Calculated properties

r2SCAN gives an In atom (bonded to 5 O; to 6 O without the defect; 2.15 Å from the defect) at an O vacancy (charge +2; the missing O was bonded to 3 In and 1 Ga; nearest metals In at 2.2 Å, Ga at 2.4 Å, In at 2.4 Å, In at 2.6 Å and Ga at 3.4 Å) in amorphous form of InGaZnO4 (remark: such values missed their lab check, which had only other elements; a learned potential made the glass) a C_Q (e²qQ/h) of ¹¹⁵In of 231 MHz and an EFG asymmetry parameter η of 0.74.